Simulation summary

formula; symmetry; method; remark; result
YMn2SiP; I4mm, #107; HSE; doubtful; energy of formation -0.7 eV per atom
B20 RuGe; -; r²SCAN; -; volume 14 Å³ per atom